Q: What does GGA-PBEsol give for HfZrAs2S2(100) [Imm2] (7.1 Å thick film)?
A: The DOS near E_F (about ±0.2 eV) is 0.240 states/eV per atom.

Q: What does TPSSh give for CsMnCrF6 [P312]?
A: The calculated maximum gap around the Fermi energy is 3.628 eV, the calculated HOMO-LUMO energy gap ΔE_HL is 3.628 eV and the largest atomic spin magnetic moment is 4.635 μB.